Computed values

With DFT-LDA, we obtain for the (100) surface of CdZn4Se5 (I-4m2) (4.0 Å film) a surface energy of 0.43 J/m².
Calculations on a (110)-oriented CoCuAl surface (F-43m) (thickness t = 9.8 Å) with GGA-PBEsol (remark: doubtful: it includes the strain energy of another functional's geometry) yield a surface energy of 0.69 J/m².
With vdW-DF-cx, we obtain for the (001) surface of hexagonal La2O3 (P-3m1) (6.0 Å film) (remark: doubtful: it includes the strain energy of another functional's geometry) a surface energy of 1.01 J/m².
With DFT-LDA, we obtain for a (11-20)-oriented SrZrO₂ surface (R3m) (thickness t = 7.3 Å) a surface energy of 0.69 J/m².
With WC, we obtain for the (11-20) surface of BaAgAs (P63/mmc) (9.1 Å film) a surface energy of 0.91 J/m².
With r2SCAN+D4, we obtain for the (100) surface of MgZn4O5 (C2/m) (4.3 Å film) a surface energy of 2.39 J/m².
Calculations on the (001) surface of FeAs4 (C2/c) (8.9 Å film) with SevenNet-0 (machine-learned potential) yield a surface energy of 0.72 J/m².
With GGA-PBE, we obtain for a (010)-oriented TaNbN₂ surface (Pmc2₁) (thickness t = 11.5 Å) a surface energy of 0.95 J/m².
Calculations on a (11-20)-oriented ZnHg₂S₂Se surface (P3m1) (thickness t = 4.2 Å) with PET-OMat-S (machine-learned potential) yield a surface energy of 0.10 J/m².
Calculations on a (11-20)-oriented Ga₂Al₃As₄Sb surface (R3m) (thickness t = 4.1 Å) with GGA-PBE yield a surface energy of 0.47 J/m².
Calculations on the (11-20) surface of ScAlN2 (P3m1) (8.3 Å film) with PET-OMAD-S (machine-learned potential) yield a surface energy of 1.51 J/m².
With PET-OMat-S (machine-learned potential), we obtain for a (100)-oriented LaMnRuSi₂ surface (I-4m2) (thickness t = 8.1 Å) a surface energy of 1.70 J/m².